First-principles data

AuAgSe [Cmcm] by r2SCAN shifted to the HSE06 gap → refractive index n along [100] at λ = 589 nm 3.34, nb(589 nm) 3.45, refractive index nc at 589 nm 3.38
yttrium fluorosulfide (YSF) [Pnma] by r2SCAN shifted to the HSE06 gap → refractive index n along [100] at λ = 589 nm 1.95, nb(589 nm) 2.02, refractive index nc at 589 nm 2.35
PuRhCdO6 [P-31c] by r2SCAN shifted to the HSE06 gap → n(E ⊥ c) at 589 nm 3.23, refractive index nc at 589 nm 2.72
NiAgLi2F6 [P1] by r2SCAN+U shifted to the HSE06 gap → index of refraction at 589 nm along a principal axis tilted 52° from b 1.57, refractive index n at 42° from [100] (λ = 589 nm) 1.91, n(589 nm) at 39° from c 1.92
CdMnLa2As2O2 [P-4m2] by r2SCAN shifted to the HSE06 gap → n(E ⊥ c) at 589 nm 3.69, refractive index nc at 589 nm 3.32
NaLiSi2O5·2H2O [C2/c] by r2SCAN shifted to the HSE06 gap → n(589 nm) at 20° from c 1.51, nb(589 nm) 1.51, refractive index n at 27° from [100] (λ = 589 nm) 1.53 [expt.: refractive index = 1.516 (silinaite, at 589 nm, middle principal value)]
Ge4Te9 [Pca21] by r2SCAN+rVV10 shifted to the HSE06 gap → refractive index n along [100] at λ = 589 nm 4.37, nb(589 nm) 3.62, refractive index nc at 589 nm 3.91
ZnSbO2Br [P21/m] by r2SCAN+rVV10 shifted to the HSE06 gap → nb(589 nm) 2.13, n(589 nm) at 34° from c 2.15, refractive index n at 35° from [100] (λ = 589 nm) 2.19